{"formula": "α-cristobalite SiO2(101) with 4.9 single silanols per nm²", "case": "band of the Si-O stretch of O bonded to Hf and Si (mixed with the Hf-O stretch of O bonded to Hf and Si; one mode per cell) at the reacting site before the step Hf-O-H* + Ti(OMe)4 → Hf-O-Ti(OMe)3* + MeOH (earlier: HfCl4 binds at O-H and loses Cl as HCl, then H2O replaces the grafted group's Cl with OH, releasing HCl (three times)), 1.6 nm² cell", "xc": "PBEsol", "mean length of the stretching bonds [Å]": 1.619}